Formula  Space group  Case  Functional  Remark  Result
H transfer from adsorbed CH3OH to the surface, leaving adsorbed CH2OH, on Ir(111) already bearing 1.9 MeCp ligands per square nanometer  -  A = 1.61 nm²  harmonic transition-state theory on rev-vdW-DF2  this method missed its lab check on clean surfaces' barriers; any barrier to entering the layer is left out  log10 γ (reaction probability per gas-phase collision with the surface, no blocking by the layer, 300 °C) -4.9
ordered ZnSe0.25S0.75  P-43m  O_{i}, alloy with an ordered atomic arrangement  r2SCAN with HSE06 band edges  a lower state may be missing  most positive stable charge state 1 e; lowest thermodynamically stable charge state -2 e
Si-I  -  Pt_{Si}-Bi_{Si}, total magnetic moment 1 μB for q = 0 and 0 μB for q = -1, metastable configuration at q = -1  HISS  the spin is unsure; from an extrapolated curve; such barriers missed their lab check, and real ones can be far lower  classical activation energy for electron capture at charge 0, from the CC diagram 0.31 eV; classical hole trapping barrier from configuration-coordinate potential energy curves, defect charge -1 before capture 2.48 eV
wurtzite ZnO  P63mc  Ga on Zn's site next to a vacancy of O, net spin 0 μB at charge +3 and 1 μB at charge +2, in a metastable form at charge +2  DD-r2SCAN  one charge is never the lowest (negative U); the pair isn't bound at some charges; such values missed their lab check  vertical optical ionization energy, electron to the conduction band, initial charge state +2 2.34 eV; classical (Franck-Condon) emission energy for radiative hole capture at charge +2 1.01 eV
normal Al–O bond near the Al2SiO5/GaN interface on the (0001) face  -  1.4 Å into the amorphous Al2SiO5 from interface 1, the Ga face, (0001), of GaN against Al2SiO5, total charge 0, reaction: among the atoms of Al-O + HF, a step that breaks O-H, O-Al, O-Al, Al-F, Al-O and Al-F and forms O-H, Al-O, Al-F and Al-O  r²SCAN  one path at one site in one model; a more direct path may be much lower; an end point may not be fully relaxed; more than one step, with one saddle converged; not checked against measurements  activation energy of the forward reaction 1.04 eV
a free-standing (010) film of 8 cation layers cut from polar orthorhombic (Pca21) Hf0.5Zr0.5O2  -  polar axis c, Hf and Zr in alternate planes, with 2 H2O taken up on each face per 27 Å² cell  HSE06 on r2SCAN+rVV10 geometries  not checked against measurements  total energy referenced to the bulk monoclinic (P21/c) crystal and isolated H2O molecules at T = 0 K 53.1 meV per cation
Ir adatom on Pt(111)  -  -  transition-state theory on r2SCAN+rVV10  this method missed its lab check on barriers  adatom hop rate per path along the easy diffusion direction at 25 °C 1.5e+06 s⁻¹; adatom hop rate per path along the easy diffusion direction at 100 °C 2.7e+07 s⁻¹; adatom hop rate per path along the easy diffusion direction at 250 °C 7.7e+08 s⁻¹; adatom hop rate per path along the easy diffusion direction at 400 °C 4.9e+09 s⁻¹
a-InGaZnO (In:Ga:Zn = 2:1:1)  -  In atom (with a share of the trapped electrons; neighbours O at 2.10, 2.13, 2.25 and 2.35 Å; nearest metal Ga at 2.65 Å; 1.73 Å from the defect) at an O vacancy with one H 2.6 Å away (charge -1; as H on metal; the missing O was bonded to 1 In, 1 Ga and 2 Zn; the metals nearest to the vacant site are Ga at 1.6 Å, In at 1.7 Å, Zn at 2.2 Å, Zn at 2.3 Å and Zn at 3.6 Å)  HSE06 on r2SCAN geometries  such values missed their lab check, which had only other elements; a learned potential made the glass; metals trap two of the electrons, and in HSE06 such forms are almost never as stable as charge +1; the sign means little, as η is near 1  ¹¹⁵In C_Q -262 MHz; quadrupole asymmetry parameter η 0.93
pristine Ag(111)  -  band of the antisymmetric deformation of CH3 bonded to N (mixed with the antisymmetric deformation of CH3 bonded to Si; the lower in wavenumber of 2 such; 2 modes per cell) at the reacting site after the step SiMe3(NMe2) → SiMe3* + NMe2*, simulation cell of 1.2 nm²  r2SCAN+rVV10  such values missed their lab check in r2SCAN+rVV10; the product may have lower forms  harmonic vibrational frequency of the band's lowest mode 1415 cm^-1; upper end of the band's harmonic frequency range 1428 cm^-1
monoclinic HfO2  -  V_{O}-C_{O}, at O sites with 4 Hf neighbors (average 2.20 Å) and 3 Hf neighbors (average 2.08 Å), spin moment 0 μB in the 0 charge state and 1 μB in the -1 charge state  HISS  such values missed their lab check  structural relaxation energy of the q = 0 state from the atomic positions of the q = -1 state 1.16 eV; Huang-Rhys parameter for charge state 0, from the relaxed geometry of charge state -1 38; effective phonon energy ħΩ in charge state 0, along the 0/-1 configuration coordinate 26 meV; structural relaxation energy of the q = -1 state from the atomic positions of the q = 0 state 1.10 eV; Huang-Rhys parameter for charge state -1, from the relaxed geometry of charge state 0 36; effective phonon energy ħΩ in charge state -1, along the 0/-1 configuration coordinate 25 meV
pristine Ta(110)  -  band of the bend of CH bonded to two C and two Ta (mixed with the C-C stretch of CH bonded to two C and Ta; the highest in wavenumber of 9 such; one mode per cell) at the reacting site after the step RuCp2 → Ru(C5H5)* + C5H5*, simulation cell of 1.2 nm²  GGA-PBEsol  such values missed their lab check in r2SCAN+rVV10; the product may have lower forms  band position (harmonic approximation) 1275 cm^-1
c-BN  -  O_{N}-C_{B}, charge -1, spin 1/2, about Cs symmetry, nucleus: N with 4 B at 1.52 to 1.57 Å, 3.53 Å from the atom with the most spin, mean of 2 alike  r2SCAN on HSE06 geometries  -  quadrupolar coupling constant CQ for nitrogen-14 -0.39 MHz; Voronoi spin population of the atom 0.008 electrons
hafnon (HfSiO4)  -  Ni_{i} diffusion, path: the lowest for long-range travel along one line, charge 0  r²SCAN  not checked against measurements  lowest principal value of the migration dipole tensor, P_saddle − ⟨P_ground⟩ with the ground state averaged over its orientations (positive when it dilates the lattice) -1.6 eV; second-largest eigenvalue of the migration dipole tensor P_sad − ⟨Pgs⟩, ground state averaged over its orientations, positive sign for dilation -1.1 eV; largest eigenvalue of ΔPij = Pij(saddle) − ⟨Pij(ground state)⟩ averaged over orientations (positive for lattice expansion) 2.8 eV
bare Mo(110) surface  -  Br atom (bonded to 3 Mo of the surface) of adsorbed atomic Br, coverage 0.89 × 10¹⁴ cm⁻²  r2SCAN ΔSCF on r2SCAN+rVV10 geometries  -  Br 3d5/2 binding energy (referenced to the Fermi level, calibrated to one measured line) 69.68 eV
Be  P6_3/mmc  under [2-1-10] uniaxial tensile stress  r²SCAN  -  ε_trans along [0001] at ε_axial = +13.8% -1.4 %; ε_trans along [0001] at ε_axial = +14.4% -1.6 %
an O vacancy with added H near the interface of amorphous Al2O3 on bixbyite In2O3(001)  -  0.0 Å into the amorphous Al2O3 from interface 2  HSE  one site in one model; shallow levels aren't counted; the passivant doesn't stay bonded at the defect; includes a wider rearrangement of the stack; its depth differs with its charge  net charge of the most stable defect state at EF − EV = 0 in bixbyite In2O3 3 e; net charge of the most stable defect state when EF coincides with EC of bixbyite In2O3 1 e